Computed values

[PET-OMAD-S (machine-learned potential)] LaBi₂O₄Br (#123), [100] axis strained uniaxially by -1.6%: energy difference ΔE with respect to the unstrained lattice = 2.842 meV per atom, σ_uniaxial (tensile > 0) = -3.021 GPa
[HSE06+D3] GaSbSe₄ (#112), in the GaPSe₄ lattice: calculated band gap = 2.06 eV
[HSE06] gallium indium antimonide (Ga₂InSb₂) (#164) (remark: without LO-TO splitting): top zone-centre optical mode = 162 cm⁻¹
[r²SCAN] platinum indium antimonide (Pt₃InSb) (#187), in the Ni₃InSb lattice: N(E) within ~0.2 eV of E_F = 0.288 states/eV per atom